The reaction N (adatom) + P (top layer) → N (top layer) + P (adatom) (incorporation of an adatom) on clean InP(110) (1.47 nm² cell) was studied in rev-vdW-DF2//r2SCAN+rVV10 (remark: not checked against measurements; includes a rearrangement of the surface), where its incorporation energy ΔE (exothermic negative) equals 0.34 eV.
The reaction Sb (adatom) + As (top layer) → Sb (top layer) + As (adatom) (incorporation of an adatom) on GaAs(110) surface without adsorbates (slab model with a 1.35 nm² lateral cell) was studied in RPBE//r2SCAN+rVV10 (remark: not checked against measurements), where its incorporation energy ΔE (exothermic negative) equals 0.46 eV.
The reaction In (adatom) + Ga (top layer) → In (top layer) + Ga (adatom) (incorporation of an adatom) on GaSb(110) surface without adsorbates (slab model with a 1.58 nm² lateral cell) was studied in RPBE//r2SCAN+rVV10 (remark: not checked against measurements; includes a rearrangement of the surface), where its incorporation energy ΔE (exothermic negative) equals 0.36 eV.